We ran r²SCAN+rVV10 on a single Mo adatom on the Cu(100) surface whose outermost layer is one-quarter In (remark: the adatom is metastable, as it's lower once it enters or rearranges the surface; the adatom is partly embedded, or the surface buckles under it; functionals disagree on its spin; the added element's arrangement is assumed) and found that its adatom–Cu bond length (shortest) at the most stable site is 2.54 Å, its zad − z_top(clean) at the lowest-energy site is 1.50 Å, its q_Bader at the most stable adsorption site is 0.34 e and its size of the adatom's Hirshfeld spin moment at its lowest-energy binding site is 3.92 μB.